r2SCAN+rVV10 predicts that a gain peak (mostly the symmetric N-H stretch of hydrogen-bonded NH2 bonded to Si) in the infrared difference spectrum (after less before, reacting groups only, field normal to the surface, 20 cm-1 line width) of the step N-H* + SiMe3(NMe2) → N-SiMe3* + HNMe2 on β-Si3N4(10-10) with 4.5 NH2 and 4.5 NH per nm² (1.3 nm² cell) (remark: such values missed their lab check in r2SCAN+rVV10; the product may have lower forms) has a harmonic vibrational frequency of 3437 1/cm.